Simulation summary

r2SCAN gives SnInZr (Cmcm, #63) a near-Fermi-level density of states (DOS, window half-width ≈ 0.2 eV) of 0.480 states/eV per atom.

PBEsol gives Cs4Mg2Cd2Sb3As (Fmm2) (at 2 GPa) (remark: doubtful: the gap is so narrow that the bands may be inverted) an electron effective mass m* of 0.20 m_0.

r2SCAN predicts that NpF4 (I41/amd) has a formation energy per atom of -3.86 eV/atom.

HISS gives DyZnSi (P-6m2) a magnetization M of 1.73 μ_B/atom.

r2SCAN predicts that Ag₃P₁₁ (Cm, #8) (-1% biaxial strain in the (100) plane) has a 50th-percentile optical transition energy of 4.188 eV, an elastic strain energy of 1.620 meV per atom and an average in-plane stress (tensile positive) of -1.230 GPa.

LDA predicts that Sn₂Mn (I4/mcm, #140) has a theoretical E_gap of 0.00 eV.

r2SCAN predicts that Ni₂LaS₄ (I4₁/a, #88) (spins alternating (001) planes) has a theoretical E_gap of 0.00 eV.

BEEF-vdW gives BaMg2 (C2/c) a near-Fermi-level density of states (DOS, window half-width ≈ 0.4 eV) of 0.954 states/eV per atom.